Computed values

HSE06 hybrid DFT run on Rb2Ge2O5 [C2/c] finished: theoretical smallest valence-to-conduction band separation at the same k-point = 5.09 eV